- non-crystalline Al2O3-SiO2-P2O5 (molar ratio 37.1:48.5:14.4): r²SCAN+rVV10 (remark: a learned potential made the glass) specific mass 2.55 g/cm3
- non-crystalline P2O5-doped SiO2 (7 mol% P2O5): r²SCAN (remark: a learned potential made the glass) static dielectric constant ε0 3.940